[Meep, on r2SCAN] FeSi-type RhSi: extinction ratio of the wire grid at 365 nm = 30.4 dB, pass-axis transmittance of the wire grid at 365 nm = 65 %
[r2SCANh] Cs2Mg3Te4 in Ibam (remark: without LO-TO splitting): highest optical phonon frequency at Γ = 308 cm^-1
[the Bethe-Salpeter equation for an X-ray absorption spectrum (on r2SCAN's bands)] PbZrO4 in No. 88: X-ray absorption cross section at the first maximum of the oxygen K edge from the Bethe–Salpeter equation = 1.55 Mb
[HSE06, with r2SCAN's spin-orbit correction] HgCd2Te2Se in No. 119, wavelength: 850, thickness: 600, diameter: 5, bias: 1.2, gap: HSE06, bands: hse06: calculated photodiode Eg = 0.57 eV
[DFT (PBEsol)] BaIn2Ge2 in No. 164, (20-21) surface: E_surf = 0.57 J/m2
[r2SCAN meta-GGA] hcp Co in P63/mmc, (0001) surface: E_surf = 2.18 J/m2 [experimental value: Co (β (HCP), P63/mmc): mean surface energy 2.1 J/m²]
[r2SCAN+U] KNiAlF6 in No. 74: atomic volume = 13.6 Å³/atom
[an independent-particle absorption spectrum (r2SCAN, shifted to HSE06's gap)] CdZn2Se3 in No. 9: calculated blueshift of the optical absorption onset from the electronic band gap = 0.03 eV
[r2SCAN+rVV10] RbK2Ag3P2 in R-3m: atomic volume = 26.2 Å³/atom
[HSE06 hybrid DFT] Ti3GeO8 in No. 10, temperature: 300: phonon thermal conductivity in the direction of highest conductivity at room temperature from HSE06 Boltzmann transport calculations = 8.21 W/mK, κL,avg (300 K, isotopically pure, BTE, HSE06) = 5.62 W/mK, fraction of the scattering of heat-carrying phonons arising from four-phonon (4ph) processes in an HSE06 Boltzmann transport calculation at room temperature = 16.7 %, HSE06 BTE mean free path Λ50 at 50% thermal conductivity accumulation at room temperature = 6.5 nm, lattice thermal conductivity κa at room temperature (Boltzmann transport, HSE06 hybrid functional) = 3.99 W/mK, lattice thermal conductivity along the b axis at room temperature from the Boltzmann transport equation with HSE06 = 8.21 W/mK
[r2SCAN+U] BaNiTeO6 in No. 149: four-phonon contribution to the total scattering rate of heat-carrying phonons at room temperature (BTE, r2SCAN+U) = 5.4 %
[r2SCAN meta-GGA] TbZrPt6 in No. 123 (remark: 4f levels left out): calculated Eg = 0.00 eV